DFT results

an extra Ar atom in amorphous WSi2, in one cell, at the most stable site, with nearby atoms Si 2.72, Si 2.78, Si 2.86, Si 2.92, Si 3.05, Si 3.13, Si 3.37, W 3.37, Si 3.40, Si 3.42, Si 3.43, W 3.44, W 3.63, W 3.70, W 3.72, W 3.73, W 4.07, W 4.19 Å away; r²SCAN (remark: a most stable site has a host atom moved to another place, and a lower one may have been missed; a learned potential made the glass); vibrational frequency of Ar in the fixed host (lowest of three modes): 165 cm⁻¹; vibrational frequency of Ar in the fixed host (middle of three modes): 186 cm⁻¹; vibrational frequency of Ar in the fixed host (highest of three modes): 283 cm⁻¹